Calculated properties

Crystal & Symmetry & Case & Method & Remark & Transverse orbital magnetoresistance Δρ/ρ (averaged over three axes, with field times mean free path at 100 T nm) [%] & Transverse orbital magnetoresistance Δρ/ρ (averaged over three axes, with field times mean free path at 1000 T nm) [%] & Longitudinal orbital magnetoresistance Δρ/ρ (averaged over three axes, with field times mean free path at 100 T nm) [%] & Longitudinal orbital magnetoresistance Δρ/ρ (averaged over three axes, with field times mean free path at 1000 T nm) [%] \\
\hline
ZrNiAl & P-62m & r2SCAN structure & HSE06 + Boltzmann transport with a constant mean free path & not checked against measurements & 0.49 & 22 & 0.27 & 15 \\
orthorhombic Mg5Tl2 & Ibam & r2SCAN-relaxed structure, c < a < b & r2SCAN + Boltzmann transport with a constant mean free path & not checked against measurements & 4.8 & 78 & 2.5 & 30 \\
cubic AgAuCd2 & Fm-3m & r²SCAN geometry & r2SCAN with spin–orbit coupling + Boltzmann transport with a constant mean free path & not checked against measurements; the lattice has imaginary phonons at 295 K in one or more functionals & 0.53 & 21 & 0.31 & 12 \\
WC-type zirconium monotelluride & - & r²SCAN geometry & PBEsol + Boltzmann transport with a constant mean free path & not checked against measurements; its Fermi surface is small, so slight doping could change this greatly & 4.0 & 150 & 1.1 & 10 \\